We ran r2SCAN shifted to the HSE06 gap on NaO9P3Pb (P-1) and found that its refractive index at 589 nm (at 54° from c) is 1.69, its refractive index at 589 nm (at 38° from a) is 1.70 and its refractive index at 589 nm (at 44° from b) is 1.73.
We ran r2SCAN+rVV10 on BrTeY (Pmmn) and found that its volume is 34.6 Å³ per atom.